First-principles data

formula & functional & remark & result \\
\hline
the asymmetric 24.7° tilt grain boundary about [110], (-6 6 5)/(-7 7 1) in CsCl-type NiAl & r²SCAN & not checked against measurements; a lower structure may exist & grain boundary formation energy 1.37 J/m^2 \\
the Σ43 (556)[1-10] symmetric tilt grain boundary in bcc W & r²SCAN & this method missed its lab check & σ$_{GB}$ (grain boundary energy) 2.676 J/m^2; BFV (boundary free volume per unit area) 0.30 Å \\